Sn4PbSeTe4 (Cm) by r2SCAN+rVV10 (remark: doubtful: it includes the strain energy of another functional's geometry) → energy of mixing from Pb5SeTe4 and Sn5SeTe4 in the C2/m structure 1.999 meV/atom